[DFT-PBE] Zr3Ag4Ge2 (P-62m, #189), (0001) biaxial strain, ε = -3%: (0001) out-of-plane strain = 4.353 %